[r²SCAN] ZrMnAl (Imma, No. 74): bulk modulus B0 = 90 GPa
[r²SCAN] Ca2BiO4 (Pbam, No. 55): elastic constant C44 = 68.9 GPa, elastic constant C55 = 40.2 GPa, elastic constant C66 = 55.4 GPa
[r²SCAN] Rb3AlF7 (P4/mbm, No. 127): ρλ figure of merit along the worst transport axis = 257 ×10⁻¹⁶ Ω m², degree of transport spin polarisation = -100 %
[r2SCAN with spin–orbit coupling] Na7BiO6 (C2/m, No. 12): spin-splitting energy ΔE (VB) = 0.00 meV, spin-splitting parameter α of the valence band = 0.00 eV Å, conduction-band spin splitting = 0.00 meV, CB spin-splitting coefficient α = 0.00 eV Å